First-principles data

formula	symmetry	method	CIELAB lightness L*	color coordinate a*	b* coordinate in CIELAB colour space	C*
Hf1 Mg1 Rh2	P4/mmm, no. 123	r2SCAN meta-GGA	77	2	2	2
Y2Pt6B	P-3m1	r2SCAN meta-GGA	76	3	-3	4
Ba1 Ca2 In4 Mg1	R-3m, no. 166	r2SCAN meta-GGA	85	-2	7	8
Ga1 Pt2 Sn3 Sr2	Cm, no. 8	r2SCAN meta-GGA	74	2	0.00	2
La1 Mg1 Zn10	Pmmm, no. 47	r2SCAN meta-GGA	86	-1	1	2
Ag2 Ba3	I4/mmm, no. 139	r2SCAN+rVV10	65	12	-14	18
Ag1 In1 Se2	R-3m, no. 166	r2SCAN meta-GGA	67	1	-10	10
Mg1 Mn2 Pd5	I4/mmm, no. 139	r2SCAN meta-GGA	83	0.00	0.00	1
Au3 Ba3 Pd1	Imm2, no. 44	r2SCAN meta-GGA	71	-3	6	7
Ag5 Li6 Zn1	C2/m, no. 12	r2SCAN meta-GGA	93	1	2	2
CaZr2Rh3	P4/mmm	r2SCAN meta-GGA	69	3	1	4
Hf1 Ru2 Y1	Fm-3m, no. 225	r2SCAN meta-GGA	74	0.00	9	9
Re4 Rh1 Ti5	P4/mmm, no. 123	r2SCAN meta-GGA	77	1	2	2
TmMg₂ Laves phase	-	r2SCAN meta-GGA	76	4	-9	10
Cu1 In3 Pd2	P4/mmm, no. 123	r2SCAN meta-GGA	84	-1	6	6
Nd1 P1	Fm-3m, no. 225	r2SCAN meta-GGA	64	2	-1	2
Sr3Pt4Zn4	Immm	r2SCAN meta-GGA	77	1	4	4
In3Te	I4/mmm	r2SCAN+rVV10	87	-1	2	2
Ca2Cu4AgGa3	P-4m2	r2SCAN meta-GGA	89	-2	8	8
Al1 Ga6 Mg12	R-3, no. 148	r2SCAN meta-GGA	94	0.00	0.00	0.00
Ag1 Cu1 In1 Zr1	F-43m, no. 216	r2SCAN meta-GGA	71	4	-2	5
NbSe4	P4/mcc	r2SCAN meta-GGA	67	2	-4	4
La1 Rh1 Sc1	P4/nmm, no. 129	r2SCAN meta-GGA	76	-6	3	7
La2NiAg	P21/m	r2SCAN meta-GGA	80	0.00	4	4